Computed values

With HSE06 on r²SCAN geometries, we obtain for an O atom (bonded to 2 In and 1 Ga at 1.85 to 2.16 Å) in InGaZnO4 quenched into the amorphous state at 3 K ps⁻¹ (defect-free, quenched sample 2) (remark: such values missed their lab check; a learned potential made the glass) an oxygen-17 quadrupolar coupling C_Q of -3.96 MHz.